| Compound | System | Theory | Remark | Ea,app (from the gas-phase reactant) [eV] |
|---|---|---|---|---|
| the reaction CH3CH(CH3)OH* → CH3CH(CH3)O* + H* on Ru(0001) precovered with 1.9 chd per nm² | 1.59 nm² cell, chd: 1,3-cyclohexadiene | r²SCAN+rVV10//rev-vdW-DF2 | the same calculation in rev-vdW-DF2 missed its lab check on clean surfaces' barriers; any barrier to entering the layer is left out | -0.43 |
| CH3CH2I* → CH2CH2I* + H* on Mo(110) precovered with 10.7 F/nm² | slab area 1.12 × 10⁻¹⁴ cm² per cell | rev-vdW-DF2 | this method missed its lab check on clean surfaces' barriers; the layer has a lower arrangement that the search missed; the barrier may be too high, as the path starts above the reactants' lowest state; the layer rearranges into a higher form than its reference, and a lower one may exist; any barrier to entering the layer is left out | -0.05 |
| reaction Ir(MeCp)(chd)* → Ir(chd)* + (MeCp)* on Ir(111) precovered with 5.6 CO per nm² | 1.61 nm² cell, chd: 1,3-cyclohexadiene | rev-vdW-DF2 | this method missed its lab check on clean surfaces' barriers; any barrier to entering the layer is left out; DFT didn't follow the whole path | -0.14 |
| the reaction N2H4* → NH2NH* + H* on Rh(111) precovered with 3.0 PF3 per nm² | 1.01 nm² cell | r²SCAN+rVV10//rev-vdW-DF2 | the same calculation in rev-vdW-DF2 missed its lab check on clean surfaces' barriers; any barrier to entering the layer is left out; the slab's lower magnetic state isn't used | -1.01 |
| reaction SiCl4* → SiCl3* + Cl* on Si-terminated C54-TiSi2(111) precovered with 10.3 Cl per nm² | slab area 1.36 × 10⁻¹⁴ cm² per cell | optB88-vdW//rev-vdW-DF2 | the same calculation in rev-vdW-DF2 missed its lab check on clean surfaces' barriers; the layer has a lower arrangement that the search missed; the barrier may be too high, as the path starts above the reactants' lowest state; the surface itself rearranges; counts from the reactant's rearranged layer; the top may be too high, as its layer is in a higher form than the reactant's; may include a further rebuilding of the surface; the barrier may be too low, as DFT didn't follow the whole path | 1.61 |